DFT results

compound; symmetry; experiment; theory; result
niobium dioxide (NbO2); P21/c; "NbO2 (I41/a): density 5.9 g/cm³ (X-ray); NbO2 (tetragonal, I41/a): cohesive energy 6.9272 eV per atom (0 K)"; r2SCAN+rVV10; "mass density 5.94 g/cc; E_compound − E_competing phases -44 meV atom⁻¹; cohesion energy 7.00 eV/atom"
LaCuSi3; I4mm; -; DFT (LDA); "mass density 5.64 g/cc; DOS at the Fermi level 0.43 per eV per atom"
Os2MnAl; Fm-3m; -; DFT-r2SCAN; "mass density 14.48 g/cc; cohesion energy 6.09 eV/atom; DOS at the Fermi level 0.36 per eV per atom"
zinc gallium selenide (ZnGa2Se4); Pmm2; ZnGa2Se4 (defect chalcopyrite (uncertain)): density 5.21 g/cm³; DFT-r2SCAN; "mass density 5.05 g/cc; E_compound − E_competing phases 50 meV atom⁻¹; cohesion energy 3.19 eV/atom"
Li16Nd5S4Cl23; F-43m; -; r2SCAN+rVV10; "mass density 2.76 g/cc; E_compound − E_competing phases 86 meV atom⁻¹"
tellurite (tellurium dioxide); -; "density 5.83 g/cm³ (tellurite, calculated from unit cell, X-ray); TeO2 (P41212): cohesive energy 3.57 eV per atom (heats of formation)"; DFT-r2SCAN; "mass density 5.55 g/cc; E_compound − E_competing phases -63 meV atom⁻¹; cohesion energy 3.71 eV/atom"
MgIBr; R3m; -; rev-vdW-DF2; "mass density 4.18 g/cc; E_compound − E_competing phases 22 meV atom⁻¹"
Y3AsS2; R-3m; -; DFT-r2SCAN; "mass density 4.91 g/cc; E_compound − E_competing phases 95 meV atom⁻¹; DOS at the Fermi level 0.31 per eV per atom"